First-principles data

Crystal  Symmetry  Functional  Average distance d_avg from F to the 14 nearest atoms [Å]
CFLaN2  #11  r2SCAN  2.753